WMoGeSi$_3$ (Cm) | DFT-r2SCAN | ΔE$_f$: -0.27 eV/atom
Mo$_{10}$AlSn (C2/m) | DFT-HSE06 | ΔE$_f$: 0.10 eV/atom
TaPt (Cmcm) | DFT-r2SCAN | ΔE$_f$: -0.60 eV/atom
Al$_2$Te$_2$BrI (Cm) | DFT (LDA) | ΔE$_f$: -0.82 eV/atom
Ge$_2$STe$_3$ (Cm) | rVV10 | ΔE$_f$: -0.03 eV/atom
LaPtGa$_3$ (I4mm) | PET-OMAD-S (machine-learned potential) | ΔE$_f$: -0.84 eV/atom
GeSiS$_4$ (I$\bar{4}$) | DFT-r2SCAN | ΔE$_f$: -0.60 eV/atom
Nb$_2$MoRu (Fm$\bar{3}$m) | AM05 | ΔE$_f$: -0.23 eV/atom
HfZr2S3Se3 (P3m1) | DFT-PBEsol (remark: doubtful: it includes the strain energy of another functional's geometry) | ΔE$_f$: -1.51 eV/atom
TiPtTe4 (P-3m1) | vdW-DF2 | ΔE$_f$: -0.48 eV/atom
Ba2LaNbO6 (C2/m) | DFT-HSE06 | ΔE$_f$: -3.11 eV/atom
YZr$_2$Rh$_3$ (P4/mmm) | DFT (LDA) | ΔE$_f$: -0.79 eV/atom
Al$_2$NP (Pmc2$_1$) | DFT (LDA) (remark: doubtful: it includes the strain energy of another functional's geometry) | ΔE$_f$: -0.96 eV/atom
CaYCuSe$_3$ (Cmcm) | vdW-DF-cx (remark: doubtful: it includes the strain energy of another functional's geometry) | ΔE$_f$: -1.62 eV/atom
Zr$_3$NiN (Cmcm) | DFT-PBEsol | ΔE$_f$: -1.05 eV/atom
SnS$_2$ (Pbcn) | MS-B86bl | ΔE$_f$: -0.13 eV/atom; vs experiment: SnS2 (P-3m1): formation enthalpy = -153.55 kJ/mol (298 K)